DFT (PBEsol) predicts that InAgO (Cmme) has a volume of 17.9 Å³ per atom.
DFT (PBEsol) gives zinc-blende SiGe (F-43m) a volume of 21.5 Å³ per atom.
PET-OMat-S+D3(BJ) (machine-learned potential) predicts that CuPt-ordered InAlP2 (R3m) has a volume of 22.8 Å³ per atom.
SevenNet-l3i5 (machine-learned potential) gives InGaSe2 (I222) a volume of 26.7 Å³ per atom.